Calculations on the gas-phase reaction Hdmpd → dmpd + H (Hdmpd: 2,4-dimethyl-1,3-pentadiene, dmpd: 2,4-dimethylpentadienyl) with a collision-limit estimate on CCSD(T)//PBE0-D3(BJ) with Lindemann falloff (remark: not checked against measurements) yield an upper bound on the rate constant as log10(k/s⁻¹), 300 °C, 100 Pa N₂ of -16.0.
With transition-state theory on CCSD(T)//PBE0-D3(BJ) with Lindemann falloff, we obtain for the gas-phase reaction Al(CH3)ClF → AlF + CH3Cl (remark: the same calculation in ωB97M-V missed its lab check on main-group rates; a large T1 diagnostic; a bond opens before this saddle, over an unknown barrier) an upper bound on the rate constant as log10(k/s⁻¹), 300 °C, 100 Pa N₂ of -26.4.
Calculations on the gas-phase reaction Ir(CH2CHCH2)(CO)3 → Ir(CH2CHCH2)(CO)2 + CO with a collision-limit estimate on CCSD(T)//PBE0-D3(BJ) with Lindemann falloff (remark: not checked against measurements) yield an upper bound on the rate constant as log10(k/s⁻¹), 300 °C, 100 Pa N₂ of 6.6.
Calculations on the gas-phase reaction NbH3Cp2 → NbH2Cp2 + H with a collision-limit estimate on ωB97M(2)//PBE0-D3(BJ) with Lindemann falloff (remark: not checked against measurements) yield an upper bound on the rate constant as log10(k/s⁻¹), 300 °C, 100 Pa N₂ of -6.6.
Calculations on the gas-phase reaction Si2Cl6 → 2 SiCl3 with a collision-limit estimate on CCSD(T)//PBE0-D3(BJ) with Lindemann falloff (remark: not checked against measurements) yield an upper bound on the rate constant as log10(k/s⁻¹), 300 °C, 100 Pa N₂ of -9.7.
Calculations on the gas-phase reaction Al(CH3CH(CH2)CH3)2Br → Al(CH3CH(CH2)CH3)Br + CH3CH(CH2)CH3 with a collision-limit estimate on CCSD(T)//PBE0-D3(BJ) with Lindemann falloff (remark: not checked against measurements) yield an upper bound on the rate constant as log10(k/s⁻¹), 300 °C, 100 Pa N₂ of -9.2.
Calculations on the gas-phase reaction AlCl → Al + Cl with a collision-limit estimate on CCSD(T)//PBE0-D3(BJ) with Lindemann falloff (remark: not checked against measurements) yield an upper bound on the rate constant as log10(k/s⁻¹), 300 °C, 100 Pa N₂ of -38.0.
With a collision-limit estimate on PBE0-D3(BJ) with Lindemann falloff, we obtain for the gas-phase reaction MoCl4 → MoCl3 + Cl (remark: not checked against measurements) an upper bound on the rate constant as log10(k/s⁻¹), 300 °C, 100 Pa N₂ of -14.2.
Calculations on the gas-phase reaction WOF2 → WOF + F with a collision-limit estimate on ωB97M-V//PBE0-D3(BJ) with Lindemann falloff (remark: not checked against measurements; the products need a change of spin) yield an upper bound on the rate constant as log10(k/s⁻¹), 300 °C, 100 Pa N₂ of -39.3.
With a collision-limit estimate on ωB97M-V//PBE0-D3(BJ) with Lindemann falloff, we obtain for the gas-phase reaction Ru(C2H5)Cp(CO)2 → Ru(C2H5)Cp(CO) + CO (remark: not checked against measurements; the bound may be far too high) an upper bound on the rate constant as log10(k/s⁻¹), 300 °C, 100 Pa N₂ of 5.5.
With a collision-limit estimate on PBE0-D3(BJ) with Lindemann falloff, we obtain for the gas-phase reaction BH2Br → BHBr + H (remark: not checked against measurements) an upper bound on the rate constant as log10(k/s⁻¹), 300 °C, 100 Pa N₂ of -26.1.
With a collision-limit estimate on ωB97M-V//PBE0-D3(BJ) with Lindemann falloff, we obtain for the gas-phase reaction Si(CH3)3(OC(CF3)(CHC(CF3)(O))) → Si(CH3)3(OC(CF3)(CHCO)) + CF3 (remark: not checked against measurements) an upper bound on the rate constant as log10(k/s⁻¹), 300 °C, 100 Pa N₂ of -10.8.
With a collision-limit estimate on ωB97M-V//PBE0-D3(BJ) with Lindemann falloff, we obtain for the gas-phase reaction AlH2(CH2CHCH2) → AlH2 + CH2CHCH2 (remark: not checked against measurements) an upper bound on the rate constant as log10(k/s⁻¹), 300 °C, 100 Pa N₂ of -8.8.
Calculations on the gas-phase reaction Al(CH3CH(CH2)CH3)2(CH2CHCH2) → AlH(CH3CH(CH2)CH3)(CH2CHCH2) + CH3C(CH2)CH3 with transition-state theory on ωB97M(2)//PBE0-D3(BJ) with Lindemann falloff (remark: the same calculation in ωB97M-V missed its lab check on main-group rates; a bond opens before this saddle, over an unknown barrier) yield an upper bound on the rate constant as log10(k/s⁻¹), 300 °C, 100 Pa N₂ of 2.8.
Calculations on the gas-phase reaction Co(tmeda)Cl2 → CoCl2 + tmeda (tmeda: tetramethylethylenediamine) with a collision-limit estimate on PBE0-D3(BJ) with Lindemann falloff (remark: not checked against measurements) yield an upper bound on the rate constant as log10(k/s⁻¹), 300 °C, 100 Pa N₂ of -0.5.
With a collision-limit estimate on PBE0-D3(BJ) with Lindemann falloff, we obtain for the gas-phase reaction Zn(C2H5)(hfac) → Zn(hfac) + C2H5 (hfac: hexafluoroacetylacetonate) (remark: not checked against measurements) an upper bound on the rate constant as log10(k/s⁻¹), 300 °C, 100 Pa N₂ of -5.3.